DFT results

formula, space group, system, theory, density of states within about 0.2 eV of the Fermi level [states/eV per atom]
BaCuAs2, No. 63, -0.5% (001) biaxial strain, TM, 0.333